DFT results

[LDA] rhombohedral Ga2TeSe in R3m, isolated sheet, 2 layers (remark: doubtful): ionization potential = 5.0 eV